DFT results

Task: estimate the DD-RSH-CAM result for a scandium substitutional on aluminum (Sc<sub>Al</sub>) in wurtzite AlN.
Answer: zero-phonon transition energy for electron capture by the q = +1 defect 6.06 eV, relaxation energy E<sub>rel</sub> (electron capture, initial charge +1) 0.86 eV, ⟨ħω⟩ (e⁻ capture, initial q = +1) 75 meV, lower limit of the Huang-Rhys parameter for electron capture at q = +1 11.4, classical barrier for nonradiative electron capture in the +1 charge state 7.89 eV and free-to-bound emission peak (radiative electron capture, initial q = +1) 5.20 eV

Task: estimate the r²SCAN result for the (110) facet of tetragonal Zn<sub>2</sub>GaPN<sub>4</sub> (I-4) (top layer a half layer of ZnGa, then N).
Answer: E − E<sub>VBM</sub> of occupied surface states 0.56 eV, unoccupied surface-state depth (E<sub>c</sub> − E<sub>ss</sub>) 0.93 eV and direction-averaged surface stress (tensile positive) 0.0 N/m

Task: estimate the r2SCAN+rVV10 with HSE06 band edges result for an aluminum substitutional on tin (Al<sub>Sn</sub>) in tetragonal Zn<sub>2</sub>SnSe<sub>4</sub> (I-4) (remark: further charges may be stable).
Answer: zero-phonon transition energy for electron capture by the q = 0 defect 1.45 eV

Q: What does r2SCAN with HSE06 band edges give for a native sulfur interstitial (S<sub>i</sub>) in cubic ordered Mg<sub>0.25</sub>Zn<sub>0.75</sub>S (P-43m)?
A: The (2+/+) level relative to the valence band maximum is 0.48 eV, the (2+/+) level's depth below the conduction band minimum is 3.09 eV, the (+/0) level relative to the valence band maximum is 0.57 eV, the donor ionization energy (+/0) is 3.00 eV, the acceptor ionization energy (0/-) is 3.32 eV and the (0/-) level's depth below the conduction band minimum is 0.25 eV.

Q: What does HSE give for the tungsten–zirconium complex (W<sub>Hf</sub>–Zr<sub>Hf</sub>) in m-HfO<sub>2</sub> (remark: shallow levels aren't counted)?
A: The highest thermodynamically stable charge state is 2 e.

Q: What does HSE give for the (110) facet of tetragonal Ba<sub>2</sub>TiVO<sub>6</sub> (I4/mmm) (top layer TiVO<sub>4</sub>, then Ba<sub>2</sub>O<sub>2</sub>, from the bulk band edges)?
A: The ionisation energy is 6.90 eV.

Task: estimate the r2SCAN with HSE06 band edges result for an interstitial hydrogen atom (H<sub>i</sub>) in tetragonal ordered Ba<sub>0.5</sub>Sr<sub>0.5</sub>CuSeF (P4mm).
Answer: N<sub>unpaired</sub> (q = +1) 0.00, N<sub>unpaired</sub> (q = 0) 1 and N<sub>unpaired</sub> (q = -1) 0.00

Task: estimate the r²SCAN result for the (101) facet of tetragonal BaRh<sub>2</sub>Ge<sub>2</sub> (I4/mmm) (top layer Ge, then Rh).
Answer: out-of-plane displacement of outer germanium atoms (positive away from the slab centre) -0.03 Å

Q: What does r²SCAN give for the calcium–lanthanum anti-site defect pair in monoclinic CaLaPtGe<sub>2</sub> (C2/m) (charge: 0)?
A: The E<sub>f</sub> (close antisite pair) is 0.35 eV.

Q: What does r2SCAN with HSE06 band edges give for a vacant lanthanum site (Va<sub>La</sub>) in double perovskite La<sub>2</sub>ZnPtO<sub>6</sub> (in the growth that favours it most) (remark: further charges may be stable)?
A: The formation energy in the -2 charge state with the Fermi level at the valence band maximum is 6.08 eV and the formation energy in the -3 charge state with the Fermi level at the valence band maximum is 6.96 eV.

Task: estimate the HSE result for a fluorine substitutional on tellurium (F<sub>Te</sub>) in monoclinic Cu<sub>2</sub>HfTe<sub>2</sub>Se (C2/m) (site 4i at 0.42 0 0.63).
Answer: (+/0) level relative to the valence band maximum 0.82 eV and donor ionization energy (+/0) 0.07 eV

Task: estimate the r2SCAN+rVV10 with HSE06 band edges result for a vacant indium site (Va<sub>In</sub>) in chalcopyrite In<sub>0.5</sub>Al<sub>0.5</sub>As (remark: further charges may be stable).
Answer: N<sub>unpaired</sub> (q = +1) 0.00, N<sub>unpaired</sub> (q = -2) 1 and N<sub>unpaired</sub> (q = -3) 0.00

Task: estimate the DD-RSH-CAM result for a vacant cadmium site (Va<sub>Cd</sub>) in orthorhombic Cu<sub>2</sub>CdSiTe<sub>2</sub>S<sub>2</sub> (Fmm2).
Answer: acceptor ionization energy (0/-) 0.05 eV, (0/-) level's depth below the conduction band minimum 1.27 eV, (-/2-) level relative to the valence band maximum 0.21 eV and (-/2-) level's depth below the conduction band minimum 1.11 eV

Q: What does r²SCAN give for the (001) facet of monoclinic CuMg<sub>2</sub>V<sub>2</sub>O<sub>8</sub> (P2<sub>1</sub>/c) (top layer O (out of VO), then O, V (out of VO) and Mg)?
A: The local magnetic moment of the topmost Cu atoms is 0.60 Bohr magnetons.

Task: estimate the HSE result for a randomly substituted solid solution of Mg<sub>0.492</sub>Ca<sub>0.508</sub>S (Fm-3m).
Answer: calculated bandgap energy 3.83 eV

Q: What does r2SCAN+rVV10 with HSE06 band edges give for Ni on Cd's site in HgCd2S3 (Cc) (site 4a at 0.5 0.08 0.5, in the growth that favours it most)?
A: The formation energy in the +1 charge state with the Fermi level at the valence band maximum is 0.22 eV, the formation energy in the 0 charge state with the Fermi level at the valence band maximum is 0.54 eV and the formation energy in the -1 charge state with the Fermi level at the valence band maximum is 2.27 eV.